First-principles data

When the reaction CH3CH2OH* → CH2CH2OH* + H* on Rh(111) precovered with 2.5 Me-amd per nm² (1.57 nm² cell, Me-amd: N,N'-dimethylacetamidinate) is calculated with harmonic transition-state theory on RPBE//rev-vdW-DF2 (remark: any barrier to entering the layer is left out), the log10 of the reaction probability per collision from the gas (300 °C, if the layer doesn't block it) is -15.7.

When Lu on Hf's site next to Ti on Hf's site in monoclinic HfO2 [P21/c] (charge -1, atom: Ti with 7 O at 1.83 to 2.41 Å, part of the defect) is calculated with r²SCAN, the Bader charge of Ti (ground state) is 2.31 e.